When BiInTe in Pnma is calculated with HSE06, the calculated least direct gap is 1.07 eV and the calculated band gap with spin-orbit coupling is 0.51 eV.

We ran HSE06 on CaMg₂Bi₂ in P3̄m1 and found that its calculated least direct gap is 1.08 eV and its calculated band gap with spin-orbit coupling is 0.47 eV.

When Ag₂CdGeTe₄ in I4̄ is calculated with HSE06, the calculated least direct gap is 0.84 eV, the calculated band gap with spin-orbit coupling is 0.60 eV, the density is 5.82 g/cm³ and the energy above competing phases is -9 meV/atom.

We ran HSE06+D3 on Cu₂BeSiTe₄ in I4̄2m and found that its calculated least direct gap is 1.16 eV, its calculated band gap with spin-orbit coupling is 0.69 eV, its density is 5.85 g/cm³ and its energy above competing phases is 17 meV/atom.

When Cu₂CdGeTeS₃ in Cm is calculated with r2SCAN, the calculated least direct gap is 0.50 eV.

We ran HSE06+D3 on zinc-blende InAs in F-43m and found that its calculated least direct gap is 0.60 eV, its calculated band gap with spin-orbit coupling is 0.47 eV, its density is 5.76 g/cm³ and its energy above competing phases is -219 meV/atom. When it is measured, the band gap is 0.36 eV (cubic, 300 K) and the density is 5.68 g/cm³ (300 K).

When ordered Mg₀.₅Cd₀.₅Te₀.₇₅Se₀.₂₅ in C2 is calculated with HSE06, the calculated least direct gap is 2.32 eV.

When Cu₂HgGeTe₂S₂ in C2 is calculated with r²SCAN+rVV10, the calculated least direct gap is 0.09 eV and the calculated band gap with spin-orbit coupling is 0.00 eV.

When ZrSnO4 in Cmmm is calculated with HSE06, the calculated least direct gap is 3.89 eV and the calculated band gap with spin-orbit coupling is 3.90 eV.

When AgSbTeO₆ in Imma is calculated with HSE06, the calculated least direct gap is 1.78 eV and the calculated band gap with spin-orbit coupling is 1.65 eV.

We ran HSE06 on Li₂ZnF₄ in C2/m and found that its calculated least direct gap is 7.67 eV.

We ran HSE06 on CdBeSe2 in Pna21 and found that its calculated least direct gap is 2.87 eV.

We ran HSE06 on Cu₂CdGeSeS₃ in Cm and found that its calculated least direct gap is 1.41 eV and its calculated band gap with spin-orbit coupling is 1.39 eV.

When Tl₂Se₅ in C2/m is calculated with HSE06, the calculated least direct gap is 0.84 eV and the calculated band gap with spin-orbit coupling is 0.71 eV.

When Ca₃ReO₆ in P2₁/c is calculated with r2SCAN, the calculated least direct gap is 0.25 eV.

When AgCuCdSnSe₄ in I4̄ is calculated with HSE06, the calculated least direct gap is 0.74 eV, the calculated band gap with spin-orbit coupling is 0.64 eV, the density is 5.63 g/cm³ and the energy above competing phases is 11 meV/atom.

When K₃NaSn₃Se₈ in P4/nbm is calculated with HSE06, the calculated least direct gap is 2.40 eV.

We ran HSE06 on ordered CuBSe₁.₅S₀.₅ in C2 and found that its calculated least direct gap is 2.36 eV.

We ran HSE06 on ZnSiAsP in Cc and found that its calculated least direct gap is 1.83 eV, its calculated band gap with spin-orbit coupling is 1.80 eV, its density is 4.07 g/cm³ and its energy above competing phases is 4 meV/atom.

When Ga₂Se₂S in Imm2 is calculated with HSE06, the calculated least direct gap is 2.48 eV and the calculated band gap with spin-orbit coupling is 2.44 eV.

We ran HSE06 on CsSmZnTe₃ in Cmcm (remark: 4f levels left out) and found that its calculated least direct gap is 2.11 eV and its calculated band gap with spin-orbit coupling is 1.88 eV.

When In₂TiO₅ in Pnma is calculated with HSE06, the calculated least direct gap is 3.77 eV and the calculated band gap with spin-orbit coupling is 3.74 eV.

When Mg6SiO8 in Fm-3m is calculated with HSE06, the calculated least direct gap is 6.86 eV.

When clinopyroxene CaMgGe₂O₆ is calculated with HSE06, the calculated least direct gap is 5.29 eV.